Calculated properties

At the r²SCAN level, orthorhombic AlGaO₃ (No. 33) shows a refractive indices for light polarised (along a) of 1.870, a refractive indices for light polarised (along b) of 1.864 and a refractive indices for light polarised (along c) of 1.839.
According to r²SCAN, tetragonal ordered AlAs₀.₅P₀.₅ (No. 115) has a refractive indices for light polarised (across c) of 2.791 and a refractive indices for light polarised (along c) of 2.794.
At the r²SCAN level, monoclinic ordered AgAlTe₀.₅S₁.₅ (No. 5) shows a refractive indices for light polarised (at θ = 83° from z and φ = 0° from x) of 2.384 and a refractive indices for light polarised (at θ = 7° from z and φ = 180° from x) of 2.475.
At the r²SCAN level, tetragonal ordered BeSe₀.₅S₀.₅ (No. 122) shows a refractive indices for light polarised (across c) of 2.301 and a refractive indices for light polarised (along c) of 2.302.
At the r²SCAN level, orthorhombic Al₅P₃S₃ (No. 25) shows a refractive indices for light polarised (along a) of 2.430, a refractive indices for light polarised (along b) of 2.381 and a refractive indices for light polarised (along c) of 2.409.
At the r²SCAN level, monoclinic Ca₂Si₅N₈ (No. 9) shows a refractive indices for light polarised (at θ = 14° from z and φ = 0° from x) of 2.021 and a refractive indices for light polarised (at θ = 76° from z and φ = 180° from x) of 2.028.
At the r²SCAN level, monoclinic ordered CuAlSe₀.₅S₁.₅ (No. 5) shows a refractive indices for light polarised (at θ = 87° from z and φ = 0° from x) of 2.485 and a refractive indices for light polarised (at θ = 3° from z and φ = 180° from x) of 2.512.
At the r²SCAN level, monoclinic BeMgS₂ (No. 8) shows a refractive indices for light polarised (at θ = 55° from z and φ = 0° from x) of 2.082 and a refractive indices for light polarised (at θ = 35° from z and φ = 180° from x) of 2.089.
At the r²SCAN level, NaAlP2S6 (Fdd2) shows a refractive indices for light polarised (along a) of 1.915, a refractive indices for light polarised (along b) of 2.037 and a refractive indices for light polarised (along c) of 2.226.
At the r²SCAN level, monoclinic ordered Sc₀.₂₅Al₀.₇₅N (No. 8) shows a refractive indices for light polarised (at θ = 47° from z and φ = 180° from x) of 2.178, a refractive indices for light polarised (along b) of 2.192 and a refractive indices for light polarised (at θ = 43° from z and φ = 0° from x) of 2.230.
At the r²SCAN level, YSi3N5 (P212121) shows a refractive indices for light polarised (along a) of 2.200, a refractive indices for light polarised (along b) of 2.200 and a refractive indices for light polarised (along c) of 2.192.
According to r²SCAN, chalcopyrite BeGeN₂ has a refractive indices for light polarised (across c) of 2.214 and a refractive indices for light polarised (along c) of 2.234.
At the r²SCAN level, monoclinic aluminum phosphate (No. 4) shows a refractive indices for light polarised (at θ = 48° from z and φ = 180° from x) of 1.450, a refractive indices for light polarised (at θ = 42° from z and φ = 0° from x) of 1.452 and a refractive indices for light polarised (along b) of 1.453. When AlPO4 (phase not stated) is measured, the refractive index is 1.4928 (single crystal, at 2600 nm, in the basal plane, 298 K).
According to r²SCAN, wurtzite GeSi (P63mc) has a refractive indices for light polarised (across c) of 3.508 and a refractive indices for light polarised (along c) of 3.648.